Simulation summary

Task: estimate the GGA-PBEsol result for a two-dimensional (2D) nanosheet of orthorhombic WMoSTe3 (space group Pmc2_1, #26) (2 layers) (remark: doubtful).
Answer: ionization potential 4.3 eV

Task: estimate the GGA-PBEsol result for tetragonal sodium copper oxide (NaCuO) (space group I4/mmm, #139).
Answer: formation energy -1.0 eV per atom

Q: What does GGA-PBEsol give for the orthorhombic intermetallic TiW(1 0 0) surface (space group Cmmm, #65) (6.3 Å film)?
A: The surface energy is 3.0 J/m².

Experimentally, TiO2 (rutile, P42/mnm) has a mean surface energy of 2.2 J/m² (surface enthalpy).
Q: What does LDA+U give for the (0 0 1) surface plane of orthorhombic titanium oxide (TiO2) (space group Pnma, #62) (13.5 Å film) (remark: doubtful: it includes the strain energy of another functional's geometry)?
A: The surface energy is 1.0 J/m².